Simulation summary

GGA-PBEsol gives PbSiS2Se2 (C2) (remark: without LO-TO splitting) a highest phonon wavenumber at q = 0 (without LO–TO splitting) of 529 1/cm. HSE06 hybrid DFT gives Sc2SbTe (P-6m2) (fixed Sc2SbSe cell) a calculated Eg of 0.00 eV. HSE06 hybrid DFT predicts that Cu3AgIn (Cm) (at 20 GPa) has a mean atomic volume of 13.1 Å³ per atom. HSE06 hybrid DFT predicts that In2Al2PSb3 (R3m) (biaxially strained by -3% in the (0001) plane) has a mean atomic volume of 28.4 Å³ per atom. r2SCAN meta-GGA predicts that Cu2AlGaS2Se2 (C2) has a highest Γ-point phonon frequency of the simulation cell of 417.4 1/cm and a ΔE_mix vs. I212121 CuAlSSe and I212121 CuGaSSe of 1.139 meV/atom. SevenNet-0 (machine-learned potential) gives Mg3ZnO (Pm-3m) a bulk modulus of 61 GPa. GGA-PBEsol gives BaScAgS2Se (Cmcm) a polycrystalline transverse sound velocity of 1.807 km/s and a Debye temperature derived from elastic moduli of 213.1 K. TM gives RuPdSi2 (Pmc21) a mean atomic volume of 13.8 Å³ per atom. optPBE-vdW predicts that MgCd3SeTe3 (Pmm2) (+2% axial strain along [010] at fixed cross-section) has a strain energy of 2.197 meV/atom and a longitudinal stress in uniaxial tension (+) or compression (−) of 1.151 GPa. r2SCAN meta-GGA gives ScZr2Al (I-4m2) an ab-plane ρ × λ of 33.69 10⁻¹⁶ Ω m² and a (ρλ)_c of 21.27 10⁻¹⁶ Ω m². r2SCAN+rVV10 predicts that WNi3Zn2 (P4/mmm) has a calculated Eg of 0.00 eV. PET-OMat-S (machine-learned potential) gives Y3LuNi4Sb4 (P-43m) a polycrystalline transverse sound velocity of 2.816 km/s and a Debye temperature derived from elastic moduli of 336.0 K. HSE06+D3 gives solid hydrogen peroxide (HO) (P41212) (remark: doubtful: two programs disagree under rVV10) a unit-cell parameter a of 4.028 angstrom. In experiments on it, a = 4.03, c = 8.04 Å (tetragonal). PET-OMAD-S (machine-learned potential) predicts that In2GaAlSb4 (Cm) has a bulk modulus of 45 GPa. SCAN predicts that 1T-VSe2 (P-3m1) (biaxially strained by +1.6% in the (0001) plane) has a net magnetic moment μ of 0.35 μB/atom. PBEsol+D3 gives ordered GaTe0.5Se0.5 (R3m) a frequency of the lowest Γ-point optical mode (negative values denote imaginary frequencies) of 48.85 1/cm. rVV10 gives Zr2SSeTe2 (P3m1) (-3% biaxial strain in the (0001) plane) a DOS within ~0.2 eV of EF of 0.291 states/eV per atom, a strain energy of 15.58 meV/atom and an average in-plane normal stress (+ tensile, − compressive) of -2.998 GPa. r2SCAN meta-GGA gives Sc2O3 (R-3) (fixed In2O3 cell) a static k value of 26.4. Experiment gives unstrained Sc2O3 (phase not stated) a static permittivity of 14 (single crystal, 298 K, 50 Hz to 50 kHz). r2SCAN meta-GGA predicts that Sn3Pb3Si2 (P3m1) (biaxially strained by +1% in the (0001) plane) has a DOS within ~0.2 eV of EF of 0.175 states/eV per atom, a strain energy of 1.474 meV/atom and an average in-plane normal stress (+ tensile, − compressive) of 0.792 GPa. HSE06 hybrid DFT predicts that MgZn3Se3Te (Pmm2) has a mean atomic volume of 25.4 Å³ per atom. r2SCAN meta-GGA predicts that Na2LiRhCl6 (R3) has a static k value of 5.5. GGA-PBEsol predicts that AuCd-type NbPt (+3.6% shear, axes [010] and [001]) has a frequency of the lowest Γ-point optical mode (negative values denote imaginary frequencies) of 89.57 1/cm. PBEsol+U gives CaLaZnSbO6 (Cm) (remark: doubtful) a directionally averaged hole effective mass (harmonic mean) of 2.036 m₀. r2SCAN meta-GGA predicts that Sr2LaTaO6 (R-3) has a unit-cell parameter a of 6.066 angstrom, a lattice parameter c of 14.35 angstrom, a crystallographic density Dx of 6.438 g/cm^3 and a mean nearest-neighbour (NN) spacing of 2.139 angstrom.